DFT results

LDA on r2SCAN+rVV10 geometries gives a free-standing (001) slab of polar orthorhombic (Pca21) Hf$_{0.5}$Zr$_{0.5}$O$_{2}$ with 6 cation layers (slab with 1 NH$_{3}$ taken up per side in a 26 Å² cell, c as the polar axis, Hf planes alternating with Zr planes, positive/negative faces defined as cut) (remark: not checked against measurements; the film left that phase as it relaxed, and what it became depends on the search; sensitive to the arrangement of H) a vacuum level of the positively polarized surface relative to the negatively polarized surface of 0.03 eV.

LDA on r2SCAN+rVV10 geometries gives a free-standing (101) slab of polar orthorhombic (Pca21) ZrO$_{2}$ with 4 cation layers (polar c axis, OH⁻ groups added to the positive face and H⁺ ions to the negative face, 1 of each per 37 Å² surface cell) (remark: not checked against measurements; sensitive to the arrangement of H) a vacuum level of the positively polarized surface relative to the negatively polarized surface of -0.22 eV.

PBEsol on r2SCAN+rVV10 geometries gives a free-standing (111) slab of polar orthorhombic (Pca21) HfO$_{2}$ with 5 cation layers (polar axis along c, 3 H$_{2}$O adsorbed on each surface per 45 Å² cell) (remark: not checked against measurements; sensitive to the arrangement of H) a vacuum level of the positively polarized surface relative to the negatively polarized surface of -1.92 eV.